1. InAs [F-43m, no. 216], under equibiaxial tensile strain in the (110) plane, relaxed along the normal: r2SCAN biaxial modulus (at small strain) 113 GPa